{"formula": "CoGaAsO", "sg": "P4/nmm", "xc": "r2SCAN meta-GGA", "mean Bader charge on cobalt atoms [e]": 0.11, "mean Bader charge on gallium atoms [e]": 1.40, "mean Bader charge on arsenic atoms [e]": -0.20, "mean Bader charge on oxygen atoms [e]": -1.30}
{"formula": "Sc4HfZr3", "sg": "Pmn21", "xc": "r2SCAN meta-GGA", "mean Bader charge on scandium atoms [e]": 1.01, "mean Bader charge on hafnium atoms [e]": -1.56, "mean Bader charge on zirconium atoms [e]": -0.83}
{"formula": "Ag2ZnGa3", "sg": "Pmm2", "xc": "r2SCAN meta-GGA", "mean Bader charge on silver atoms [e]": -0.14, "mean Bader charge on zinc atoms [e]": 0.13, "mean Bader charge on gallium atoms [e]": 0.05}
{"formula": "CaGeSi", "sg": "P2/m", "xc": "r2SCAN meta-GGA", "mean Bader charge on calcium atoms [e]": 1.37, "mean Bader charge on germanium atoms [e]": -0.79, "mean Bader charge on silicon atoms [e]": -0.57}
{"formula": "MgPd6Au8", "sg": "R-3", "xc": "r2SCAN meta-GGA", "mean Bader charge on magnesium atoms [e]": 1.64, "mean Bader charge on palladium atoms [e]": -0.08, "mean Bader charge on gold atoms [e]": -0.14}
{"formula": "ScFe2B2C", "sg": "I4/mmm", "xc": "r2SCAN meta-GGA", "mean Bader charge on scandium atoms [e]": 1.77, "mean Bader charge on iron atoms [e]": 0.18, "mean Bader charge on boron atoms [e]": 0.25, "mean Bader charge on carbon atoms [e]": -2.63}
{"formula": "Ag3Ni3PdO8", "sg": "C2/m", "xc": "r2SCAN+U", "mean Bader charge on silver atoms [e]": 0.61, "mean Bader charge on nickel atoms [e]": 1.44, "mean Bader charge on palladium atoms [e]": 1.50, "mean Bader charge on oxygen atoms [e]": -0.96}
{"formula": "Y6NiSb2", "sg": "P-62m", "xc": "r2SCAN+rVV10", "mean Bader charge on yttrium atoms [e]": 1.22, "mean Bader charge on nickel atoms [e]": -2.92, "mean Bader charge on antimony atoms [e]": -2.20}
{"formula": "CaY2Pt2", "sg": "P4/mbm", "xc": "r2SCAN meta-GGA", "mean Bader charge on calcium atoms [e]": 1.11, "mean Bader charge on yttrium atoms [e]": 1.64, "mean Bader charge on platinum atoms [e]": -2.20}
{"formula": "RbH2Cl", "sg": "Pmmn", "xc": "r2SCAN+rVV10", "mean Bader charge on rubidium atoms [e]": 0.86, "mean Bader charge on hydrogen atoms [e]": -0.01, "mean Bader charge on chlorine atoms [e]": -0.85}
{"formula": "Ta2W5Mo", "sg": "Pbam", "xc": "r2SCAN meta-GGA", "mean Bader charge on tantalum atoms [e]": 0.77, "mean Bader charge on tungsten atoms [e]": -0.27, "mean Bader charge on molybdenum atoms [e]": -0.17}
{"formula": "TlFe2AuCl8", "sg": "P-1", "xc": "r2SCAN+U+rVV10", "mean Bader charge on thallium atoms [e]": 0.81, "mean Bader charge on iron atoms [e]": 1.60, "mean Bader charge on gold atoms [e]": 0.44, "mean Bader charge on chlorine atoms [e]": -0.56}
{"formula": "Sc4FeSe", "sg": "Pnma", "xc": "r2SCAN meta-GGA", "mean Bader charge on scandium atoms [e]": 1.23, "mean Bader charge on iron atoms [e]": -3.22, "mean Bader charge on selenium atoms [e]": -1.71}
{"formula": "CdInGaTeSe3", "sg": "P1", "xc": "r2SCAN+rVV10", "mean Bader charge on cadmium atoms [e]": 0.74, "mean Bader charge on indium atoms [e]": 1.05, "mean Bader charge on gallium atoms [e]": 0.98, "mean Bader charge on tellurium atoms [e]": -0.49, "mean Bader charge on selenium atoms [e]": -0.76}
{"formula": "Na2I3Br6", "sg": "C2/c", "xc": "r2SCAN+rVV10", "mean Bader charge on sodium atoms [e]": 0.87, "mean Bader charge on iodine atoms [e]": 0.34, "mean Bader charge on bromine atoms [e]": -0.46}
{"formula": "La6Bi2Te3S", "sg": "C2/m", "xc": "r2SCAN+rVV10", "mean Bader charge on lanthanum atoms [e]": 1.51, "mean Bader charge on bismuth atoms [e]": -1.61, "mean Bader charge on tellurium atoms [e]": -1.40, "mean Bader charge on sulfur atoms [e]": -1.66}